DFT results

compound & space group & case & theory & remark & result \\
\hline
KCu4Sb2 & R-3m & - & Meep, on r2SCAN+rVV10 & - & wire-grid extinction ratio (ER) at λ = 248 nm 22.8 dB; optical transmission through the wire-grid polarizer (WGP) at 248 nm 44 % \\
monoclinic NbFeNiO$_4$F$_2$ & Pm & - & Meep, on r2SCAN+U with the gap of HSE06 & - & wire-grid extinction ratio (ER) at λ = 248 nm 17.3 dB; optical transmission through the wire-grid polarizer (WGP) at 248 nm 57 % \\
rhombohedral Zn$_{17}$Mg$_2$ & R$\bar{3}$m & - & Meep, on r2SCAN & - & wire-grid extinction ratio (ER) at λ = 248 nm 16.2 dB; optical transmission through the wire-grid polarizer (WGP) at 248 nm 55 % \\
La2ZnSnBi3 & P-4m2 & - & Meep, on r2SCAN & - & wire-grid extinction ratio (ER) at λ = 248 nm 24.0 dB; optical transmission through the wire-grid polarizer (WGP) at 248 nm 50 % \\
Ca6Au & P21/m & - & Meep, on r2SCAN & - & wire-grid extinction ratio (ER) at λ = 248 nm 9.4 dB; optical transmission through the wire-grid polarizer (WGP) at 248 nm 45 % \\
hexagonal Zr$_4$InN$_3$ & P6$_3$/mmc & - & Meep, on r2SCAN & - & wire-grid extinction ratio (ER) at λ = 248 nm 30.2 dB; optical transmission through the wire-grid polarizer (WGP) at 248 nm 44 % \\
orthorhombic Ga$_6$Zr$_5$Sc$_5$ & Amm2 & gap: HSE06, wavelength: 248, period: 100, width: 30, height: 150 & an index that was given by hand & with an index that was given by hand & wire-grid extinction ratio (ER) at λ = 248 nm 24.9 dB; optical transmission through the wire-grid polarizer (WGP) at 248 nm 48 %; n$_{film}$(248 nm) 1.60; optical constant k of the film at 248 nm 2.46 \\
orthorhombic ScGeTe$_4$ & Cmc2$_1$ & - & Meep, on r2SCAN+rVV10 & - & wire-grid extinction ratio (ER) at λ = 248 nm 29.1 dB; optical transmission through the wire-grid polarizer (WGP) at 248 nm 47 % \\